Calculated properties

Crystal	Case	Functional	Remark	2D density of N(film)···Ir(electrode) close contacts [per nm²]	Minimum distance between N in the film and Ir in the electrode [Å]	Mean contact distance d(N_film–Ir_electrode) [Å]	2D density of Al(film)···Ir(electrode) close contacts [per nm²]	Minimum distance between Al in the film and Ir in the electrode [Å]	Mean contact distance d(Al_film–Ir_electrode) [Å]
Ir(111)/w-Al0.86B0.14N(0001)/Ir(111) capacitor in short circuit	8 cation layers, minority cation in zigzag chains, fcc Ir lattice-matched to the film, sharp interfaces, monodomain, interface at the head of P	r2SCAN+rVV10	not checked against measurements	1.8	2.28	2.28	25.1	2.49	2.77